Simulation summary

We ran r2SCAN+rVV10 on dichlorobis(cyclopentadienyl)hafnium adsorbed on a full inhibitor layer of bis(dimethylamino)dimethylsilane (bound by SiMe2(NMe2)2 → SiC4H12N* + C2H6N*; 1.3 per nm²) on W (110), bare (1.48 nm² periodic slab model) (remark: the inhibitors move aside, over an unknown barrier) and found that its shortest distance from the molecule's Cl to an inhibitor's H is 2.71 Å, its height of the precursor's Hf above the undisturbed layer's top heavy atom is 2.6 Å and its net Bader charge of the adsorbed molecule is -0.03 e.
We ran r2SCAN+rVV10 on MoCl5 adsorbed on a full inhibitor layer of butylphosphonic acid (bound by BuPO3H2 → PC4H10O3* + ½ H2; 5.6 per nm²), less one molecule per cell, on TiN (100), bare (1.78 nm² periodic slab model) (remark: the adsorbed precursor is ionized, so this holds only at about one per cell) and found that its shortest distance from the molecule's Cl to an inhibitor's H is 2.55 Å, its height of the precursor's Mo above the undisturbed layer's top heavy atom is 1.0 Å and its net Bader charge of the adsorbed molecule is -0.74 e.
We ran r2SCAN+rVV10 on HfCl4 adsorbed on a full inhibitor layer of ethanol (bound by EtOH → C2H5O* + ½ H2; 5.9 per nm²) on Mo (110), bare (1.54 nm² periodic slab model) and found that its shortest distance from the molecule's Cl to an inhibitor's H is 2.93 Å, its height of the precursor's Hf above the undisturbed layer's top heavy atom is 2.9 Å and its net Bader charge of the adsorbed molecule is -0.12 e.